| Formula | System | Functional | Remark | Result |
|---|---|---|---|---|
| amorphous hydrogenated silicon with 10 at.% hydrogen content (simulated as H12Si108) | one Ne atom | rev-vdW-DF2 on r2SCAN+rVV10 geometries | not checked against measurements; a learned potential made the glass; in some cells the top is approximate, as no saddle converged | barrier to permeation (highest point of the easiest path through the glass, relative to the free gas, median over 5 cells) 2.09 eV; barrier to diffusion (highest point of the easiest path through the glass, relative to the lowest site, median over 5 cells) 1.86 eV |
| organosilica glass (SiCOH) with equimolar CH3 and Si (model composition Si22C22O33H66) | one CH4 molecule, single-cell bottleneck, center-to-nearest-atom distance 1.76 Å in the pristine glass, closest gas–glass approach 2.08 Å between H and H | r2SCAN on r2SCAN+rVV10 geometries | not checked against measurements; the glass is a bond-switching model; the gas only turns or shifts at the saddle; a lower path may be missing; the top is approximate, as no saddle converged | barrier to permeation (highest point of the easiest path through the glass, relative to the free gas) 0.80 eV; barrier to diffusion (highest point of the easiest path through the glass, relative to the lowest site) 0.80 eV |
| amorphous SiBCN with 8 at.% H (Si28B24N54C8H10 model) | one CO molecule, at the bottleneck of one simulation cell, in a ring of 3 Si, 4 B, 1 C and 6 N atoms, centered 1.56 Å from the nearest atom of the unperturbed glass, shortest contact O–H 1.86 Å | r2SCAN on r2SCAN+rVV10 geometries | not checked against measurements; the glass is a bond-switching model; for the intact gas, which may also react with the glass | barrier to permeation (highest point of the easiest path through the glass, relative to the free gas) 1.98 eV; barrier to diffusion (highest point of the easiest path through the glass, relative to the lowest site) 2.14 eV |
| hydrogenated amorphous silicon nitride (SiN:H) with 20% H (modelled as Si44N62H26) | one Ar atom, at one cell's bottleneck, in a ring of 8 Si and 8 N atoms, centred 1.36 Å from the nearest atom of the undisturbed glass, closest contact Ar to H 2.22 Å | PBE0-D3(BJ) on r2SCAN+rVV10 geometries | not checked against measurements; the glass is a bond-switching model | barrier to permeation (highest point of the easiest path through the glass, relative to the free gas) 2.48 eV; barrier to diffusion (highest point of the easiest path through the glass, relative to the lowest site) 2.27 eV |